| crystal | space group | theory | remark | result |
|---|---|---|---|---|
| MgAg3 | #194 | r²SCAN | - | abs. cross section per particle volume (small sphere in water, 400–700 nm) 19 μm²/μm³; abs. cross section per particle volume (small sphere in water, 700–1350 nm) 1.0 μm²/μm³ |
| Li3Tb2ErSe6 | #12 | HSE06 | 4f levels left out | calculated smallest direct gap 2.94 eV |